| Formula | System | Theory | Remark | Heaped or upright minus flat-lying energy difference [eV] |
|---|---|---|---|---|
| a 5-atom Nb cluster on bare TiC(100) | unreacted with the surface | RPBE | the same calculation in r2SCAN+rVV10 missed its lab check | 0.56 |
| 5-atom Sn cluster on the bare, p(2×2)-reconstructed Ge(100) surface with buckled dimers | prior to any reaction with the substrate | r²SCAN+rVV10 | this method missed its lab check; the flat form isn't level | 0.95 |
| Au_n cluster (n = 3) on silylated α-cristobalite SiO₂(101) (OSiMe3 coverage 2.4 nm⁻², OH coverage 2.4 nm⁻²) | prior to any reaction with the substrate | r²SCAN+rVV10 | this method missed its lab check; may include a change of the surface itself; an atom lies within the surface; the two forms lie at unlike depths, so it's no preference of shape; the flat form isn't level | -0.18 |
| a 6-atom Mg cluster on bare C54-TiSi2(001) | unreacted with the surface | DFT-PBEsol | the same calculation in r2SCAN+rVV10 missed its lab check; a larger cell may hold a lower, longer shape; rests on an intact structure that is metastable against reacting with the surface; the thin slab distorts; the surface is metastable, as it has a lower form | 0.76 |
| Mg_6/GaAs(110) (clean surface) | prior to any reaction with the substrate | HSE06+D3(BJ)//r²SCAN+rVV10 | the same calculation in r2SCAN+rVV10 missed its lab check; the flat form isn't level | 0.66 |
| 6-atom In cluster on the bare, p(2×2)-reconstructed Si(100) surface with buckled dimers | prior to any reaction with the substrate | DFT-PBEsol | the same calculation in r2SCAN+rVV10 missed its lab check; the flat form isn't level | 1.15 |
| 3-atom Bi nucleus on a substrate-free MoS₂ monolayer with one S vacancy for every 16 top S sites | prior to any reaction with the substrate | DFT-PBEsol | the same calculation in r2SCAN+rVV10 missed its lab check; the flat form isn't level | -0.35 |
| a 3-atom Nb cluster on bare monoclinic HfO2(-111) | unreacted with the surface | r²SCAN+rVV10 | this method missed its lab check; the heaped form may be barely stable, or a saddle | 2.09 |
| Fe_2 on single-layer MoTe₂ | prior to any reaction with the substrate | rev-vdW-DF2 | the same calculation in r2SCAN+rVV10 missed its lab check; an atom lies within the surface; rests on an intact structure that is metastable against reacting with the surface | -1.17 |
| a 3-atom Zn cluster on β-Si3N4(10-10) with 4.5 NH2 and 4.5 NH per nm² | unreacted with the surface | rev-vdW-DF2 | the same calculation in r2SCAN+rVV10 missed its lab check; may include a change of the surface itself | 0.09 |
| Mn_5/NiAl(110) (clean surface) | prior to any reaction with the substrate | r²SCAN+rVV10 | this method missed its lab check; the heaped form may be barely stable, or a saddle | 1.02 |
| Sb_3/ZrN(100) (clean surface) | prior to any reaction with the substrate | r²SCAN+rVV10 | this method missed its lab check; the program warned about an electronic state | 1.28 |